DFT-r2SCAN predicts that AlAs (F-43m) with 6.25% of the As atoms replaced by Ge (1.4×10²¹ cm⁻³) (periodic array of neutral dopants, at the undoped r2SCAN lattice, no spin-orbit coupling) (remark: not checked against measurements) has a centroid of the Ge p resonance in the valence band relative to E_VBM of -0.60 eV, a bottom of the Ge p level in the valence band (above the valence band edge) of -0.91 eV, a top of the Ge p level in the valence band above the valence band edge of -0.28 eV, a percentage filling of the Ge-p level within the valence band of 100 % and a share on Ge of the Ge p level in the valence band of 31 %.
ωB97M-V/SMD//B3LYP-D4 with 12 explicit outer waters gives aqueous-phase [Ru(NO3)2(H2O)4] (octahedral, singlet, ligand bound by 2 O; ligand, in any protonation state: nitrate) a total intrinsic atomic orbital (IAO) charge on the outer waters of 0.17 e.
r2SCAN+rVV10 gives a surface W atom (bonded to 10 W, and to N and Zr of the adsorbate; 0.1 Å above the adsorbate-free surface's top heavy atom) beside intact adsorbed ZrCp(NMe2)3 on pristine W(110) (coverage 0.88 per nm²) (remark: partly dissociated, with a bond stretched by over 18%) a min. W-W bond distance of 2.71 angstrom, a maximum bond distance r_max(W–W) of 3.29 angstrom, a length of the W-N bond to the adsorbed species of 2.37 angstrom and a length of the W-Zr bond to the adsorbed species of 2.96 angstrom.
r2SCAN with HSE06 band edges predicts that Pb substituting for Ce in ceria (cerium(IV) oxide) (Fm-3m) has a q_max (stable charge states) of 3 e and a minimum stable charge state of -2 e.
DFT-r2SCAN predicts that an O atom (bonded to 2 Ga and 2 Zn; 3.07 Å from the defect) at an O vacancy (charge +2; the missing O was bonded to 2 Ga and 2 Zn; nearest metals Ga at 2.2 Å, Zn at 2.4 Å, Ga at 2.4 Å, Zn at 2.7 Å and Zn at 2.8 Å) in amorphous Ga-Zn oxide (Ga:Zn = 2:1) (remark: such values missed their lab check; a learned potential made the glass) has a C_Q (e²qQ/h) of ¹⁷O of -1.74 MHz and an asymmetry parameter η of the electric field gradient tensor of 0.67.
r2SCAN+rVV10//rev-vdW-DF2 gives SiCl3 adsorbed on the Si-terminated Mo3Si(110) surface pre-covered by 11.8 N nm⁻² (1.35 nm² cell) (remark: the same calculation in rev-vdW-DF2 missed its lab check on clean surfaces; the surface itself rearranges; the layer rearranges into a lower form than its reference; may include a further rebuilding of the surface) an E_form (ref. HCl(g), SiH4(g), H2(g)) of -3.49 eV and an adsorption energy penalty vs. the clean surface (positive = weaker binding) of 0.26 eV.
DFT-HSE06 predicts that Zr on Si's site next to a vacancy of O in alpha-quartz SiO2 (P3221) (net spin 0 μB at charge +2 and 1 μB at charge +1, in a metastable form at charge +2) (remark: one charge is never the lowest (negative U); one vibration describes it poorly; such values missed their lab check) has a Huang–Rhys factor S for relaxation in charge state +2 from the geometry of charge state +1 of 63, a 1D effective phonon energy ħΩ, charge +2, +2/+1 CCD of 55 meV, a Huang–Rhys factor S for relaxation in charge state +1 from the geometry of charge state +2 of 40, a 1D effective phonon energy ħΩ, charge +1, +2/+1 CCD of 32 meV and an emission linewidth at 0 K for electron capture by the +2 charge state of 0.49 eV.
PBE0-D3(BJ)/SMD//B3LYP-D4 predicts that wet H3PO4 + H3O⁺ etching of the Si–O bond in Si(OH)2–O of the cyclic strained-SiO2 model Si(OH)2O(SiH2O)2, aqueous (3 further explicit waters, etchant at 1 mol/L, its parts already together, associative path) (remark: this method missed its lab check) has a maximum Gibbs energy rise from the reactants or any minimum to a later transition state at 25 °C of 65.3 kJ mol⁻¹ and a per-bond log10 TST rate (rate in s⁻¹) for 1 M preassociated etchant at T = 25 °C of 1.3.
PBEsol ΔSCF on r2SCAN+rVV10 geometries gives an O atom (bonded to N, and to Mo of the surface) of intact adsorbed Co(CO)3(NO) on pristine Mo(110) (coverage 0.89 per nm²) (remark: not checked against measurements) an O 1s binding energy shift relative to O bonded to N in gas-phase Co(CO)3(NO) (work function of the adsorbate-free surface added) of -4.89 eV.
DFT-r2SCAN predicts that O_i-N_Ge in diamond-cubic germanium (at the measured lattice, charge -1, C1 symmetry, local vibrational mode: the 4th highest of 4) has a wave number within the harmonic approximation of 431 1/cm and a harmonic frequency ω with the defect oxygen atom labeled as ¹⁸O instead of ¹⁶O of 418 1/cm.
B3LYP-D4/C-PCM with no outer waters predicts that aqueous [Bi(C2H7O7P2)(H2O)7]²⁺ (dodecahedral, singlet, ligand bound by 1 phosphoryl O, protonated at alcohol O and phosphoryl O ×3; ligand, in any protonation state: 1-hydroxyethane-1,1-diphosphonate) has an internuclear distance between the most positively charged H and the O bonded to it of 0.975 angstrom, a zero-point energy of 763.0 kJ mol⁻¹ and a coordination number of bismuth of 8.
HSE06 on r2SCAN+rVV10 geometries predicts that a free-standing (010) slab of polar orthorhombic (Pca21) HfO2 with 6 cation layers (polar axis c, with 2 H2O taken up on each face per 26 Å² cell) (remark: the same calculation in r2SCAN+rVV10 missed its lab check; the bare film is only metastable) has an adsorption energy per H2O relative to the bare film (negative if favorable) of -1.642 eV.
DD-RSH-CAM predicts that Li_Mg in MgZnO2 (Pmc21) (an ordered alloy) (remark: a further charge may be stable; this method missed its lab check) has a q_max (stable charge states) of 1 e and a minimum stable charge state of -1 e.
DFT-r2SCAN gives Tl substituting for Si at an undissociated screw dislocation in silicon (Si) (Fd-3m) (Burgers vector 1/2⟨110⟩, line along ⟨110⟩, core structure: glide set, reconstructed with a double period, one defect per 15.4 Å of line) (remark: this method missed its lab check) a binding energy to the dislocation (positive = attractive) at a Fermi level 0.21 eV above the VBM of 0.73 eV and a binding energy to the dislocation (positive = attractive) at a Fermi level 0.57 eV above the VBM of 0.58 eV.
r2SCAN ΔSCF on r2SCAN+rVV10 geometries gives a surface Ti atom (bonded to 4 O and F, and to I of the adsorbate; 1.7 Å below the adsorbate-free surface's top heavy atom) beside reacted SiH2I2 (split into FH2ISi (with F from the slab, with no bond to the surface) and I (on Ti)) on fluorinated anatase TiO2(101), with 5.2 terminal F and 5.2 bridging F per nm² (coverage 0.86 per nm²) (remark: its lab check passed, but had no case like this; other products may be lower; less sure for a transition metal in a compound) a Ti 2p3/2 initial-state shift vs. the substrate line of -0.25 eV.
DFT-r2SCAN predicts that Sn-vacancy-assisted migration of Sn-site Ge in rutile stannic oxide (path: the lowest for long-range travel, charge -4) (remark: depends on the cell's size; not checked against measurements) has a diffusion barrier of 2.70 eV.